Simulation summary

formula & symmetry & method & net magnetic moment μ [μ_B/atom] \\
\hline
SrNi5As3 & Cmcm & r2SCAN & 0.00 \\
Cs$_{2}$Pd$_{3}$Tl$_{3}$Pb$_{2}$ & R$\bar{3}$m, rhombohedral & r2SCAN & 0.00 \\